Simulation summary

RbCdIrCl6 (space group P312, trigonal), (11-20) surface plane, 13.0 Å thick film; r²SCAN+rVV10; IP: 6.49 eV
Cs2SnCl6 (space group P-3m1), (10-10) surface, 12.5 Å film; r²SCAN+SOC; IP: 6.55 eV
NaTl2CrCl6 (space group P-3m1, trigonal), (10-10) surface plane, 6.0 Å thick film; r²SCAN+rVV10; IP: 6.52 eV
Ge3Si (space group Pmc21, orthorhombic), (0 1 0) surface plane, d_slab = 20.6 Å, hydrogen termination; HSE12; IP: 4.64 eV
KNa2Sb, (110) film, about 8 Å thick; r2SCAN; IP: 3.41 eV
MgCdSeTe (space group Cc, monoclinic), (0 1 0) surface plane, 17.6 Å thick film; r²SCAN+D3(BJ)-ATM; IP: 6.01 eV
Ag2GeTe3 (space group Cc, monoclinic), (0 1 0) surface plane, 6.7 Å thick film; HSE06; IP: 5.38 eV
NaInSi2O6 (space group C2/c, monoclinic), (0 0 1) surface plane, 5.1 Å thick film; HSE06; IP: 6.94 eV
Sn2Ge3SeTe4 (space group R3m, rhombohedral), (11-20) surface plane, 8.5 Å thick film; PBEsol; IP: 4.58 eV
InSbSe3, neutral vacancy on the Se sublattice (next to 3 In and 3 Sb) in a sheet, supercell size: 20 atoms; mBEEF; IP: 5.48 eV
MoGaO3 (space group C2/c, monoclinic), (0 1 0) surface plane, 9.1 Å thick film; r²SCAN+rVV10 (remark: not the ground state; doubtful: the run may have ended in a false, metastable or unconverged electronic or spin state); IP: 5.00 eV
PbSnSTe (space group Cm), (010) surface, 8.6 Å film; HSE06; IP: 4.81 eV
Cs2Ge3Te5 (space group C2/m, monoclinic), (0 1 0) surface plane, 4.3 Å thick film; AM05; IP: 4.05 eV
Sr2SnO2S2 (space group C2/m, monoclinic), (0 1 0) surface plane, 7.6 Å thick film; PBEsol; IP: 4.73 eV
Al2BP2As (space group P3m1, trigonal), (11-20) surface plane, 7.4 Å thick film; HSE06; IP: 5.80 eV
PdSeICl (space group P-1, triclinic), 2D sheet, layer count 1; HSE06; IP: 6.47 eV
LaIrSbO6 (space group P312, trigonal), (11-20) surface plane, 10.6 Å thick film; r2SCAN; IP: 5.34 eV
Li2PtH6 (space group Fm-3m, cubic), (1 1 1) surface plane, 11.4 Å thick film; optB88-vdW; IP: 6.46 eV
Hg2As3Br (space group C2/c), (100) surface, 8.0 Å film; HSE06; IP: 5.60 eV
GeAs2, 2D sheet; HSE06; IP: 5.62 eV
RbNdO2 (space group R-3m, rhombohedral), (11-20) surface plane, 3.6 Å thick film; PBEsol; IP: 1.67 eV
Sr4Bi2O (space group I4mm, tetragonal), (1 0 0) surface plane, 5.0 Å thick film; r2SCAN; IP: 2.47 eV
Ca3STe2 (space group P63/mmc, hexagonal), (10-10) surface plane, 7.3 Å thick film; PBEsol+D3(BJ) (remark: doubtful: the cells may differ in a second way, such as a distortion that only some of them made, so their differences needn't come from the stated change); IP: 3.67 eV
Bi3InSb2Te9, 2D sheet; PBEsol (remark: doubtful); IP: 5.16 eV
CsCaInBr6 (space group P312), (11-20) surface, 14.4 Å film; r²SCAN+D4; IP: 6.95 eV
MgCd4S3Te2 (space group I-4m2, tetragonal), (1 0 0) surface plane, 4.3 Å thick film; r2SCAN; IP: 5.70 eV
BaAl2Te4 (space group P4/nbm, tetragonal), (1 0 1) surface plane, 10.5 Å thick film; PBEsol (remark: doubtful: the cells may differ in a second way, such as a distortion that only some of them made, so their differences needn't come from the stated change); IP: 5.23 eV
Lu2MoO6 (space group I-42m, tetragonal), (1 0 1) surface plane, 3.9 Å thick film; HSE06; IP: 7.65 eV
Ca2CdAsBi (space group Cmc21, orthorhombic), (0 1 0) surface plane, 8.1 Å thick film; N12; IP: 2.48 eV
CdSe, (10-10) film, about 11 Å thick; MS2; IP: 5.82 eV
elpasolite Rb2NaCrF6, (1 1 0) surface plane, 8.9 Å thick film; HISS; IP: 8.07 eV
LiCaGaN2 (space group P21/c, monoclinic), (0 1 0) surface plane, 13.8 Å thick film; HSE06; IP: 4.44 eV